DFT results

Formula & Symmetry & System & Theory & Remark & Average electron effective mass [m_e] \\
\hline
InGa3As4 & R3m & on the lattice of InGa3P4 & PBE & - & 0.04 \\
Cs$_{3}$BrI$_{2}$ & P4/mmm & (001) in-plane biaxial strain of +1% & LDA & - & 0.28 \\
SnSiO$_{4}$ & P2 & - & LDA & - & 0.48 \\
Na$_{2}$HgO$_{2}$ & I4/mmm & (001) plane strained biaxially by +2.4%, remaining dimensions unchanged & PBE & - & 0.54 \\
WMo$_{3}$S$_{8}$ & Imm2 & - & PBE+D3(BJ) & doubtful & 0.57 \\
NaBa$_{2}$LaTi$_{4}$O$_{12}$ & P4/mmm & - & vdW-DF-C09 & doubtful & 0.58 \\
Pb2MgMoO6 & I4/m & -2% biaxial strain in the (001) plane & PBE & - & 1.07 \\
Ca$_{2}$TiSiO$_{6}$ & P4/mmm & - & PBE & - & 1.00 \\
NaNbSe$_{2}$ & P6$_{3}$/mmc & (0001) in-plane biaxial strain of -1.2% & PBE & - & 0.48 \\
Mg$_{4}$GeSnO$_{8}$ & P2/m & using the Mg$_{4}$HfSnO$_{8}$ cell parameters & PBEsol & - & 0.29 \\
TiBr$_{2}$ (titanium(II) bromide) & - & free-standing 2D crystal & r²SCAN+rVV10 & - & 1.18 \\
Ta$_{3}$SbO$_{10}$ & Pm & - & PBEsol & - & 0.63 \\